First-principles data

crystal & system & functional & remark & result \\
\hline
α-cristobalite SiO2(101) with 4.9 single silanols per nm² & Hf atom (in C6H17HfN2S; bonded to 2 N and S, and to 2 O of the surface) of the adsorbed product of the step O-Hf(NEtMe)3* + H2S → O-Hf(NEtMe)2(SH)* + HNEtMe (earlier: Hf(NEtMe)4 binds at O-H and loses NEtMe as HNEtMe), coverage 0.61 per nm² & HSE06 ΔSCF on r2SCAN+rVV10 geometries & its lab check passed, but had no case like this; its calibration, in a metal, may not carry over; the product may have lower forms; less sure for a transition metal in a compound & core-level Hf 4f7/2 binding energy (from the vacuum level of the adsorbate-free surface, calibrated to one measured line) 21.03 eV \\
hydroxylated monoclinic HfO$_2$ (-111) facet with 2.3 terminal OH and 2.3 μ-OH groups per nm² & surface Hf atom (bonded to 6 O, and to O of the adsorbate; 1.9 Å below the adsorbate-free surface's top heavy atom; one of 2 alike) beside intact adsorbed 2,2,6,6-tetramethyl-3,5-heptanedione (enol), areal coverage of 0.57 per square nanometer & PBEsol ΔSCF on r2SCAN+rVV10 geometries & its lab check passed, but had no case like this; its calibration, in a metal, may not carry over; at best metastable, as a reacted form is lower; less sure for a transition metal in a compound & core-level Hf 4f7/2 binding energy (from the vacuum level of the adsorbate-free surface, calibrated to one measured line) 21.12 eV \\
amorphous Ta2O5 with 4.7 OH per nm² & Hf atom (bonded to 4 Cl, and to 2 O of the surface) of intact adsorbed HfCl4, coverage 0.79 per nm² & r2SCAN ΔSCF on r2SCAN+rVV10 geometries & its lab check passed, but had no case like this; one small patch, and a learned potential made the glass; the surface is metastable, as it has a lower form; its calibration, in a metal, may not carry over; less sure for a transition metal in a compound & core-level Hf 4f7/2 binding energy (from the vacuum level of the adsorbate-free surface, calibrated to one measured line) 21.79 eV \\
distorted cubic TaN(100) without adsorbates & Hf atom (bonded to 4 N, and to N of the surface) of intact adsorbed Hf(NEtMe)4, areal coverage of 0.65 per square nanometer & PBEsol ΔSCF on r2SCAN+rVV10 geometries & its lab check passed, but had no case like this; the thin slab distorts; the surface is metastable, as it has a lower form; the slab is probably too thin, so it may be 0.4 eV off; its calibration, in a metal, may not carry over; less sure for a transition metal in a compound & core-level Hf 4f7/2 binding energy (from the Fermi level, calibrated to one measured line) 15.60 eV \\
(001)-oriented monoclinic ZrO$_2$ after surface hydroxylation (7.5 × 10¹⁴ OH/cm² in bridging sites) & Hf atom (in C6H17HfN2O; bonded to 2 N and O, and to 3 O of the surface) of the adsorbed product of the step O-Hf(NEtMe)3* + H2O → O-Hf(NEtMe)2(OH)* + HNEtMe (earlier: Hf(NEtMe)4 binds at O-H and loses NEtMe as HNEtMe), areal coverage of 0.93 per square nanometer & PBEsol ΔSCF on r2SCAN+rVV10 geometries & its lab check passed, but had no case like this; its calibration, in a metal, may not carry over; the product may have lower forms; less sure for a transition metal in a compound & core-level Hf 4f7/2 binding energy (from the vacuum level of the adsorbate-free surface, calibrated to one measured line) 20.32 eV \\
(110) surface of molybdenum with a 2×1 superstructure of oxygen in threefold hollows at half-monolayer coverage & Hf atom (bonded to 4 N, and to 2 O of the surface) of intact adsorbed Hf(NEtMe)4, areal coverage of 0.55 per square nanometer & r2SCAN ΔSCF on r2SCAN+rVV10 geometries & its lab check passed, but had no case like this; its calibration, in a metal, may not carry over; at best metastable, as a reacted form is lower; less sure for a transition metal in a compound & core-level Hf 4f7/2 binding energy (from the Fermi level, calibrated to one measured line) 15.66 eV \\
amorphous InGaZnO4 with 6.9 OH per nm² & Hf atom (in C4H13HfN2O; bonded to O and 2 N, and to 2 O of the surface) of the adsorbed product of the step O-Hf(NMe2)3* + H2O → O-Hf(NMe2)2(OH)* + HNMe2 (earlier: Hf(NMe2)4 binds at O-H and loses NMe2 as HNMe2), coverage 0.86 per nm² & r2SCAN ΔSCF on r2SCAN+rVV10 geometries & its lab check passed, but had no case like this; one small patch, and a learned potential made the glass; the surface is metastable, as it has a lower form; its calibration, in a metal, may not carry over; the product may have lower forms; less sure for a transition metal in a compound & core-level Hf 4f7/2 binding energy (from the vacuum level of the adsorbate-free surface, calibrated to one measured line) 20.69 eV \\
β-Si$_3$N$_4$(0001) with 6.0 F and 6.0 NH per nm² & Hf atom (bonded to 4 F, and to F of the surface) of intact adsorbed HfF4, areal coverage of 0.67 per square nanometer & HSE06 ΔSCF on r2SCAN+rVV10 geometries & its lab check passed, but had no case like this; its calibration, in a metal, may not carry over; less sure for a transition metal in a compound & core-level Hf 4f7/2 binding energy (from the vacuum level of the adsorbate-free surface, calibrated to one measured line) 23.84 eV \\